Calculations on As1 Ga3 P2 (space group C222) with r²SCAN yield a lowest optical phonon at the zone centre (negative if imaginary) of 88.78 cm⁻¹, a mean lattice thermal conductivity at 300 K of 40.77 W/(m K) and a mean lattice thermal conductivity at 300 K with a single isotope of each element of 41.95 W/(m K). Calculations on Cd1 Cs1 Li1 Se2 (space group I4̄m2) with GGA-PBEsol yield a lowest optical phonon at the zone centre (negative if imaginary) of 49.92 cm⁻¹, a mean electronic relative permittivity of 5.373 and a long-wavelength refractive index (mean over directions) of 2.318. With HSE, we obtain for Cl1 Cs3 O4 S1 (space group P4̄3m) a lowest optical phonon at the zone centre (negative if imaginary) of -27.30 cm⁻¹. Calculations on Zn₂GeO₄ (zinc orthogermanate) (space group Imma) with r²SCAN yield a lowest optical phonon at the zone centre (negative if imaginary) of 93.58 cm⁻¹. With PET-MAD-S 1.6 (machine-learned potential), we obtain for Al3 Cu2 Ir2 Pt1 (space group Cmm2) a lowest optical phonon at the zone centre (negative if imaginary) of 49.81 cm⁻¹. With PET-OMat-S (machine-learned potential), we obtain for Al2 Ca1 Zn2 (space group P4/nmm) a lowest optical phonon at the zone centre (negative if imaginary) of 66.16 cm⁻¹. Calculations on NiNbAl2 (space group P4/mmm) with GGA-PBEsol yield a lowest optical phonon at the zone centre (negative if imaginary) of 135.0 cm⁻¹, a resistivity from phonons at 300 K (in the basal plane) of 15.84 μΩ cm, a resistivity from phonons at 300 K (along c) of 15.26 μΩ cm, an electron-phonon coupling constant λ of 0.272 and an electrons' mean free path at 300 K of 7.688 nm. Calculations on Al1 Ir3 V2 (space group P4/mmm) with GGA-PBEsol yield a lowest optical phonon at the zone centre (negative if imaginary) of 79.07 cm⁻¹. Calculations on ZrRuFeGe (space group F-43m) with AM05 yield a lowest optical phonon at the zone centre (negative if imaginary) of 192.7 cm⁻¹. With PET-OMat-S (machine-learned potential), we obtain for Ag1 Ga2 Na1 Te4 (space group I4̄) (-1.5% equibiaxial strain in (001)) a lowest optical phonon at the zone centre (negative if imaginary) of 24.73 cm⁻¹. Calculations on Cl1 Lu1 O4 Sb2 (space group P4/mmm) (+0.8% equibiaxial strain in (100)) with r²SCAN yield a lowest optical phonon at the zone centre (negative if imaginary) of 69.40 cm⁻¹, a mean electronic relative permittivity of 5.458 and a long-wavelength refractive index (mean over directions) of 2.336. With PET-OMAD-S (machine-learned potential), we obtain for Al1 Ca1 Cu2 Ga1 (space group I4̄m2) a lowest optical phonon at the zone centre (negative if imaginary) of 113.3 cm⁻¹.